Computed values

We ran non-spin-polarized r²SCAN+rVV10//rev-vdW-DF2 in VASP on the carbon-depositing step CNH₂* → NH₂* + C* on the (0001) face of ruthenium (remark: the same calculation in rev-vdW-DF2 missed its lab check; these minima needn't be the lowest) and found that its forward energy barrier measured from the nearest reactant-side minimum along the reaction path is 1.431 eV and its reverse reaction barrier, Eb,rev, from the minimum reached by downhill relaxation from the TS to the product side is 1.537 eV.